Cs2KPaSe4 in P2/m; r2SCAN+rVV10; energy separation between the two highest valence bands 0.26 eV
LiBaSmS3 in Pnma; r²SCAN; energy separation between the two highest valence bands 0.00 eV
C14H14FNO2 in P-1; r2SCAN+rVV10; energy separation between the two highest valence bands 0.01 eV
C20H8O6 in I4_1md; r2SCAN+rVV10; energy separation between the two highest valence bands 0.00 eV